Pd4BiAs3 [Imm2]
functional: HSE12s
calculated bandgap: 0.00 eV

ordered Mg0.8Zn0.2Ag [P4/mmm]
functional: HSE06
calculated bandgap: 0.00 eV